Calculated properties

[r2SCAN+rVV10] Ti3Ir2NiIn2Al(010) in Amm2, 12.6 Å thick film: surface energy = 2.2 J/m2
[HSE] VMn2Se3 in Pm, iron atom occupying a manganese lattice site (Fe(Mn)) (8-fold site), sublattice concentration 1/8: computed widest gap near the Fermi level = 0.282 eV, computed gap between filled and empty levels = 0.282 eV, net spin moment of the cell = 1 μB, largest spin moment on one atom = 4.144 μB